Calculated properties

Calculations on Al$_3$SbTe$_3$ in No. 33 with the study of doping limits (r2SCAN+rVV10, against HSE06's band edges) yield a p-type doping limit above the valence-band top of 0.29 eV, a n-type doping limit below the conduction-band bottom of 0.51 eV and a lower doping limit of 0.29 eV.

Calculations on BiRbS$_2$ in No. 166 with HSE06+D3 yield a volume of 27.2 Å³/atom.

With r²SCAN, we obtain for W$_3$Hf$_5$O$_{19}$ in No. 2 a volume of 14.1 Å³/atom.

With r2SCAN+U, we obtain for calcite-type FeBO3 in R-3c a net moment of 0.00 μB/atom.

With r2SCAN+rVV10, we obtain for W$_5$Hf$_3$Se$_{10}$Cl$_6$F$_6$ in No. 38 a density of 6.10 g/cm³, an energy above competing phases of 74 meV/atom and a cohesive energy of 5.20 eV/atom.

With PBEsol, we obtain for BaSrHf2Pd4 in P4/mmm a bulk modulus of 81 GPa.

Calculations on PbCa$_3$S$_4$ in No. 12 with r²SCAN yield a volume of 24.1 Å³/atom.

With r²SCAN, we obtain for Mo$_3$Al$_2$N$_6$ in No. 182 a shear modulus of 207 GPa and a Young's modulus of 500 GPa.

With r²SCAN, we obtain for IrCu$_6$O$_8$ in No. 2 a volume of 10.8 Å³/atom.

With r2SCANh, we obtain for Cu$_{16}$B$_{16}$OSe$_{31}$ in No. 3 an energy of formation of -0.26 eV/atom.

Calculations on Gd3BiO6 in R-3m with r²SCAN yield a net moment of 0.00 μB/atom.

Calculations on Al$_{13}$Zr$_5$Ge$_2$ in No. 12 with r²SCAN yield an energy of formation of -0.51 eV/atom.

With r²SCAN, we obtain for the (112) Al$_3$W surface in No. 139 a work function of 4.50 eV.

With r²SCAN, we obtain for the (0001) AlNi$_{15}$W$_2$Sb$_2$ surface in No. 166 (slab: large) an adsorption energy of H by r2SCAN of -0.49 eV, an adsorption energy of Cl by r2SCAN of -1.06 eV and an adsorption energy of H less that of Cl by r2SCAN of 0.57 eV.

Calculations on MnCa$_4$Si$_3$ in No. 140 with r²SCAN yield a net moment of 0.00 μB/atom.

With r2SCAN+U, we obtain for Pd$_3$NiCdO$_8$ in No. 166 a bulk modulus of 108 GPa.